Simulation summary

When a (001) film of SrSi2 (about 8 Å thick) is calculated with PBEsol, the work function is 3.64 eV.
We ran PBEsol on NbMnSi2(001) in P2_1, No. 4 (d_slab = 9.5 Å) and found that its electronic density of states near the Fermi level (within about 0.2 eV) is 0.666 states/eV per atom, its spin polarisation of the electronic states near the Fermi level is -4.70 % and its maximum atom-resolved spin moment is 2.304 μ_B.
When Li2Zn2AsP in P-4m2 is calculated with LDA, the highest Γ-point phonon frequency of the simulation cell is 406.3 cm-1 and the E_mix (ref. LiZnP and LiZnAs, both F-43m) is 4.654 meV/atom.
We ran PBEsol on the (10-10) surface of ZrNbC2 in R-3m (3.7 Å film) and found that its work function is 3.21 eV.
We ran MACE-MPA-0 (machine-learned potential) on Ni3Pd2(001) in Immm, No. 71 (d_slab = 13.5 Å) and found that its E_surf is 1.61 J/m2.
We ran PBE on a nanosheet of WSSe (remark: doubtful) and found that its E_vac − E_VBM is 5.81 eV.
When Cd5ZnSe3Te3 in Cm is calculated with PBEsol, the V/N is 30.1 Å3/atom.
When NbTaC in P3m1, No. 156 is calculated with PET-MAD-S 1.6 (machine-learned potential), the elastic constant C44 is 68.18 GPa.
When the (110) surface of TlPbI3 in Cmcm (8.7 Å film) is calculated with HSE03, the E_vac − E_VBM is 6.38 eV.
When Nb2TaN3(010) in Amm2, No. 38 (d_slab = 7.4 Å) is calculated with PET-OMat-S (machine-learned potential), the E_surf is 2.71 J/m2.
We ran r2SCAN on CrNaSe2 in R-3m, No. 166 and found that its length of lattice vector a is 3.760 Å, its cell length c is 20.30 Å, its mass per unit volume is 4.668 g/cm3, its mean nearest-neighbour (NN) spacing is 2.666 Å and its shortest interatomic distance is 2.567 Å. Experiment gives it a = 3.71, c = 20.29 Å (F5_1 type).
We ran PBEsol on beta-tin nitride and found that its V/N is 16.6 Å3/atom.